Calculated properties

formula, case, functional, computed band gap [eV]
intermetallic Ba₃Ga₂, "(110)-oriented film, ≈12-Å-thick layer", DFT-PBEsol, 0.0